{"formula": "monoclinic HfO2", "sg": "P21/c", "case": "vacancy of O next to a vacancy of O, charge -3, spin 1/2, on the O site with 4 Hf at a mean 2.20 Å and the O site with 4 Hf at a mean 2.20 Å, about Ci symmetry, nucleus: Hf with 6 O at 2.07 to 2.28 Å, with the most spin, mean of 2 alike", "xc": "DD-PBE0 on HSE06 geometries", "remark": "hardly checked against measurements for such a metal; the orbital term is left out, and may be large; the isotropic part lacks core polarization", "isotropic ¹⁷⁷Hf hyperfine coupling a [MHz]": -11.2, "axial ¹⁷⁷Hf hyperfine coupling b (A∥ = a + 2b) [MHz]": -3.65}